First-principles data

1. Mg4BiSe2Cl (space group I4/mmm): SCAN+rVV10 formation energy per atom -1.08 eV per atom
2. AsGa4PSb2 (space group Amm2, #38): LDA volume 24.3 Å3/atom